Calculated properties

Formula & System & Method & Remark & Result \\
\hline
AB-type thermal ALD cycle for Mo on Mo(110) (A = Mo((CH3)3CN)2Cl2, B = HCHO) & doses: 10 Pa for 2 s then 100 Pa for 10 s, with 5 s purges & a mean-field microkinetic model on r2SCAN+rVV10//rev-vdW-DF2 (worse than guessing on published processes) & this model missed its lab check; the model has no sink for the precursor's carbon, so any that stays limits growth; saturation is unsure, as dense layers rebuild the surface; no growth of Mo, with solid MoCl2 favoured; that may be false, as this functional puts deposition too far uphill & net Mo deposition per ALD cycle at 200 °C 0.00 atoms/nm² \\
thermal ALD of MoSi2 on Si-terminated tetragonal MoSi2(112) from Mo(N(CH3)2)4, then SiH3N(CH3)2 & doses: 10 Pa for 2 s then 100 Pa for 10 s, with 5 s purges & a mean-field microkinetic model on rev-vdW-DF2 (worse than guessing on published processes) & this model missed its lab check; growth from the precursor alone may be false; the model has no sink for the precursor's carbon, so any that stays limits growth; saturation is unsure, as dense layers rebuild the surface; unlimited, CVD-like growth from an endless supply of gas, with solid Mo2C favoured & net Mo deposition per ALD cycle at 300 °C 140 atoms/nm²; net Si deposition per ALD cycle at 300 °C 280 atoms/nm²; net Mo deposition per ALD cycle at 400 °C 880 atoms/nm²; net Si deposition per ALD cycle at 400 °C 1800 atoms/nm² \\
thermal ALD of Mo3Si on Si-terminated Mo3Si(110) from MoCl4, then Si2Cl6, then H2 & doses: 10 Pa for 2 s then 100 Pa for 10 s then 100 Pa for 10 s, with 5 s purges & a mean-field microkinetic model on r2SCAN+rVV10//rev-vdW-DF2 (worse than guessing on published processes) & this model missed its lab check; no growth of Mo3Si; that may be false, as this functional puts deposition too far uphill & net Mo deposition per ALD cycle at 100 °C 0.011 atoms/nm²; net Si deposition per ALD cycle at 100 °C 0.00 atoms/nm² \\